DFT results

tetragonal (P42/nmc) phase of HfO2 doped with Ni on 3.12% of cation sites, with 1.56% of the O sites vacant for charge compensation, relaxed lattice parameters and positions (zero stress), one Hf31NiO63 SQS, no configurational averaging | r2SCAN+rVV10 (remark: the tetragonal cell is distorted, and is tetragonal only on average; the atoms moved further after the cell was relaxed, which leaves some stress) | effective coordination number of Ni: 4.6 | mean bond length of Ni: 2.035 Å | effective coordination number of Hf: 6.6 | mean bond length of Hf: 2.128 Å | effective coordination number of O: 3.3 | mean bond length of O: 2.128 Å
polar Pca2₁ Hf0.5Zr0.5O2 containing Ni on 9.38% of cation sites together with compensating O-site vacancies on 4.69% of O sites, relaxed lattice parameters and positions (zero stress), one Zr15Hf14Ni3O61 SQS, no configurational averaging | r2SCAN+rVV10 | effective coordination number of Ni: 4.9 | mean bond length of Ni: 2.052 Å | effective coordination number of Hf: 6.4 | mean bond length of Hf: 2.114 Å | effective coordination number of Zr: 6.6 | mean bond length of Zr: 2.139 Å